DFT results

Calculations on an O vacancy (charge +1; the missing O was bonded to 3 Ga; nearest metals Ga at 1.9 Å, Ga at 2.1 Å, Ga at 2.9 Å, Ga at 3.0 Å and Zn at 3.5 Å) in amorphous Ga-Zn oxide (Ga:Zn = 5:1) with hybrid DFT (HSE06) (remark: not checked against measurements; a learned potential made the glass) yield an energy relative to the mean of the two neighbouring charge states (positive if this form is never stable) of 0.40 eV.